Crystal & System & Functional & Remark & E_form, charge state +1 [eV] & E_form, charge state 0 [eV] & E_form, charge state -1 [eV] \\
\hline
low-density amorphous InGaZnO4 (5.24 g/cm³) with one O atom replaced by N & O site originally coordinated by Ga (1.91 Å), Zn (1.95 Å) and In (2.17 Å), EF at the CBM, referenced to ½N2 and ½O2 & HSE06 (relaxed in HSE06) & a learned potential made the glass; not checked against measurements, and a related check on crystals missed; one site in one model & 6.26 & 4.43 & 3.29 \\